DFT results

- Rb2CdGaSb2 (space group Ibam): r2SCAN+rVV10 nearest neighbours (Ga–Sb) 2.87 Å, nearest neighbours (Cd–Sb) 2.96 Å, nearest neighbours (Rb–Cd) 3.67 Å
- PtB$_2$S$_4$O$_{16}$ (space group #2): r2SCAN+rVV10 electrons per atom (filled shells, Pt 5d) 8.3, band centre from the valence band top (filled shells, Pt 5d) -1.13 eV, electrons per atom (filled shells, B 2p) 0.9, band centre from the valence band top (filled shells, B 2p) -8.86 eV, electrons per atom (filled shells, S 3p) 1.2, band centre from the valence band top (filled shells, S 3p) -8.01 eV